Task: estimate the r²SCAN+rVV10//rev-vdW-DF2 result for bond scission in Ta(NH3)F* to give TaF* and NH3* on the N-terminated ε-TaN(10-11) slab (remark: the same calculation in rev-vdW-DF2 missed its lab check; the barrier may be too low, as DFT didn't follow the whole path; the saddle is mainly another motion than the bond's breaking).
Answer: intrinsic activation energy of the surface step, from the adsorbed reactant 0.35 eV

Task: estimate the RPBE//rev-vdW-DF2 result for CH2C(C)CC(CH)CH2* → CH2C(C)CC(CH)CH* + H* on Ru(10-15).
Answer: intrinsic activation energy of the surface step, from the adsorbed reactant 1.10 eV

Task: estimate the r²SCAN+rVV10//rev-vdW-DF2 result for *RhCl2 → *RhCl + *Cl on Rh(111) predosed with silicon to 15.9 atoms nm⁻² (1.01 nm² cell) (remark: the same calculation in rev-vdW-DF2 missed its lab check on clean surfaces' barriers; a bond is so stretched that an adsorbate may be little more than its pieces; the slab's lower magnetic state isn't used).
Answer: intrinsic activation energy of the surface step, from the adsorbed reactant 0.45 eV

Q: What does rev-vdW-DF2 give for SiHOH* → SiOH* + H* on Mo(110) (remark: this method missed its lab check)?
A: The intrinsic activation energy of the surface step, from the adsorbed reactant is 0.03 eV.

Q: What does optB88-vdW//rev-vdW-DF2 give for BBB* → B2* + B* on Ir(111) (remark: the same calculation in rev-vdW-DF2 missed its lab check)?
A: The intrinsic activation energy of the surface step, from the adsorbed reactant is 0.66 eV.

Q: What does rev-vdW-DF2 give for H abstraction from adsorbed cyclo[CCH2CHCHCHCHCHCH] giving adsorbed cyclo[CCHCHCHCHCHCHCH] and adsorbed H on Al-terminated θ-CuAl2(001) (remark: this method missed its lab check)?
A: The intrinsic activation energy of the surface step, from the adsorbed reactant is 1.15 eV.

Q: What does rev-vdW-DF2 give for CH3CH* → CH3* + CH* on Si-terminated tetragonal MoSi2(112) (remark: this method missed its lab check)?
A: The intrinsic activation energy of the surface step, from the adsorbed reactant is 1.80 eV.

Task: estimate the optB88-vdW//rev-vdW-DF2 result for the reaction Al(iPr-amd)(CH3)2* → Al(iPr-amd)(CH3)* + CH3* on Al/Ni-terminated NiAl(110) (iPr-amd: N,N'-diisopropylacetamidinate) (remark: the same calculation in rev-vdW-DF2 missed its lab check).
Answer: intrinsic activation energy of the surface step, from the adsorbed reactant 0.14 eV and energy of the activated complex relative to the reactant in the gas phase -0.89 eV